{"formula": "trigonal PtGaSe3", "sg": "P-3m1", "xc": "r2SCAN+rVV10", "E_form [eV per atom]": -0.53}
{"formula": "rhombohedral GeAs4", "sg": "R-3m", "case": "(0001) surface plane", "xc": "r2SCAN+rVV10", "work function [eV]": 4.95}
{"formula": "Dy3Mg13", "sg": "Pm-3m", "xc": "PBEsol", "remark": "4f moments left out", "net spin moment [μB per atom]": 0.00}
{"formula": "cubic BiRhS", "sg": "P2_13", "xc": "HSE06", "computed band gap Eg [eV]": 0.95}
{"formula": "rhombohedral Y6BeI12", "sg": "R-3", "xc": "r²SCAN", "density [g/cc]": 4.62, "atomisation energy per atom [eV per atom]": 3.69}
{"formula": "trigonal InAl2F9", "sg": "P321", "xc": "HSE06", "computed band gap Eg [eV]": 7.85}
{"formula": "MgAgAs-type ScAuSn", "xc": "r²SCAN", "net spin moment [μB per atom]": 0.00}
{"formula": "orthorhombic NaMg2AlS4", "sg": "Pmn2_1", "xc": "r2SCAN+rVV10", "net spin moment [μB per atom]": 0.00}
{"formula": "Hf2Nb3Cu2", "sg": "P4/nmm", "xc": "r²SCAN", "computed band gap Eg [eV]": 0.00}
{"formula": "hexagonal LaAlTeO6", "sg": "P-6c2", "xc": "HSE06", "net spin moment [μB per atom]": 0.00}
{"formula": "tetragonal V7Fe17Ga4Al4", "sg": "I4mm", "xc": "r2SCAN+DMFT at 600 K with a fixed double counting", "remark": "sensitive to the assumed scattering", "thermoelectric power factor S²σ of the paramagnetic phase at 600 K from DMFT [μW/(cm K²)]": 2.1}
{"formula": "tetragonal Zn2AuGaSe4", "sg": "I-42m", "xc": "r²SCAN", "E_form [eV per atom]": -0.61}
{"formula": "B4As3P", "sg": "P-4m2", "case": "temperature: 300", "xc": "r²SCAN", "c-axis κ_lat at 300 K from first-principles Boltzmann transport (r²SCAN) [W m⁻¹ K⁻¹]": 262.52}
{"formula": "cubic CaMgAg4", "sg": "F-43m", "xc": "r²SCAN", "volume per atom [Å³/atom]": 20.6}
{"formula": "monoclinic Ta2SiTe4", "sg": "P2_1/c", "xc": "r2SCAN+rVV10", "E_form [eV per atom]": -0.45}
{"formula": "hexagonal Zr3B4S", "sg": "P6_3/mmc", "xc": "r²SCAN", "bulk modulus [GPa]": 211}
{"formula": "Sr2HgSbO6", "sg": "Fm-3m", "xc": "r²SCAN", "E_form [eV per atom]": -1.82}
{"formula": "ReTcB4", "sg": "Pmmn", "case": "(100) surface", "xc": "r²SCAN", "specific surface energy [J m⁻²]": 3.75}
{"formula": "CaTiO2", "sg": "P63/mmc", "xc": "HSE06", "volume per atom [Å³/atom]": 11.1}
{"formula": "monoclinic KTlRe2O8", "sg": "P2_1", "xc": "r²SCAN", "E_form [eV per atom]": -1.83}
{"formula": "hexagonal Na6MnO4", "sg": "P6_3mc", "case": "(10-10) surface plane", "xc": "r²SCAN", "work function [eV]": 2.18}
{"formula": "monoclinic MnV4O10", "sg": "C2", "xc": "r2SCANh", "volume per atom [Å³/atom]": 10.0}
{"formula": "U2Mo", "sg": "P6/mmm", "case": "(10-12) surface", "xc": "LDA", "work function [eV]": 4.06}
{"formula": "orthorhombic BiMnPtO5", "sg": "Pbam", "xc": "r²SCAN", "G [GPa]": 58, "Young's modulus of elasticity [GPa]": 153}
{"formula": "tetragonal MnAlSi", "sg": "P4/nmm", "xc": "HSE06 with spin-orbit coupling where it matters, at 300 K", "electron density-of-states effective mass (HSE06) [m0]": 5.80}
{"formula": "triclinic ScZr2TaO8", "sg": "P-1", "case": "(2-11) surface plane", "xc": "r²SCAN", "specific surface energy [J m⁻²]": 1.20}
{"formula": "PbF2", "sg": "Fm-3m", "lab value": "density 7.68 g/cm³ (cubic); PbF2 (phase not stated): cohesive energy 3.51 eV per atom (heats of formation)", "xc": "r2SCAN+rVV10", "density [g/cc]": 7.96, "decomposition energy ΔEd (compound minus competing phases) [meV atom⁻¹]": 13, "atomisation energy per atom [eV per atom]": 4.20}
{"formula": "orthorhombic AgCu2PSe4", "sg": "Pmn2_1", "case": "temperature: 600, bands: hse06, carriers: holes, doping: 19", "xc": "strained cells' levels (r2SCAN, without spin-orbit coupling)", "valence-band deformation potential [eV]": 2.3}
{"formula": "InGa2N3", "sg": "Pna21", "xc": "r2SCAN+rVV10", "lattice thermal conductivity along the a axis at 300 K from the Boltzmann transport equation with r2SCAN [W m⁻¹ K⁻¹]": 57.15, "BTE-calculated b-direction phonon thermal conductivity κph at 300 K in r2SCAN [W m⁻¹ K⁻¹]": 55.83, "c-axis κ_lat at 300 K from first-principles Boltzmann transport (r²SCAN) [W m⁻¹ K⁻¹]": 68.28, "phonon MFP at 50% of cumulative κL at 300 K from the Boltzmann transport equation with r2SCAN [nm]": 344.6, "direction-averaged phonon thermal conductivity of the isotopically pure crystal at 300 K from the Boltzmann transport equation with r2SCAN [W m⁻¹ K⁻¹]": 65.06, "four-phonon contribution to the total scattering rate of heat-carrying phonons at 300 K (BTE, r2SCAN) [%]": 3.4}
{"formula": "monoclinic Rb2BiSbF8", "sg": "P2_1", "xc": "r²SCAN", "density [g/cc]": 5.31, "decomposition energy ΔEd (compound minus competing phases) [meV atom⁻¹]": 27, "atomisation energy per atom [eV per atom]": 3.85}
{"formula": "tetragonal Sr4PtAs2", "sg": "I-42d", "case": "temperature: 300", "xc": "PBEsol", "c-axis lattice thermal conductivity at 300 K (BTE, PBEsol) [W m⁻¹ K⁻¹]": 1.16}
{"formula": "hexagonal Li3Rh2", "sg": "P6_3/mmc", "xc": "a learned potential, on a structure that the potential relaxed and DFT didn't", "mean atomic volume of the structure optimised with a machine-learned potential and not with DFT [Å³/atom]": 13.79, "MLFF formation energy E_form of the MLFF-optimised structure without DFT re-optimisation [eV per atom]": -0.082, "machine-learned force field energy above the hull of competing phases (MLFF-optimised geometry, not optimised by DFT) [meV atom⁻¹]": 17}